Ca3As4 in Fdd2, gap: G0W0, wavelength: 589, thickness: 500 / r2SCAN meta-GGA / theoretical Kane energy of the transition across the least direct gap: 1.15 eV
Cs3Cd2F7 in I4/mmm, gap: HSE06, wavelength: 589, thickness: 500 / r²SCAN+rVV10 / theoretical Kane energy of the transition across the least direct gap: 0.00 eV
Mg2ZnP2 in P-3m1, gap: HSE06, wavelength: 589, thickness: 500 / r2SCAN meta-GGA / theoretical Kane energy of the transition across the least direct gap: 0.00 eV
La3BiS6 in P2_1/m, gap: HSE06, wavelength: 589, thickness: 500 / r²SCAN+rVV10 / theoretical Kane energy of the transition across the least direct gap: 0.00 eV
KMgSb in P4/nmm, gap: HSE06, wavelength: 589, thickness: 500 / r2SCAN meta-GGA / theoretical Kane energy of the transition across the least direct gap: 0.00 eV
LiSrP in P6_3/mmc, gap: G0W0, wavelength: 589, thickness: 500 / r2SCAN meta-GGA / theoretical Kane energy of the transition across the least direct gap: 4.49 eV
Ruddlesden-Popper Ba2PbO4 in I4/mmm, gap: HSE06, wavelength: 589, thickness: 500 / r2SCAN meta-GGA / theoretical Kane energy of the transition across the least direct gap: 0.78 eV
beta-Ca3N2, gap: G0W0, wavelength: 589, thickness: 500 / r2SCAN meta-GGA / theoretical Kane energy of the transition across the least direct gap: 2.70 eV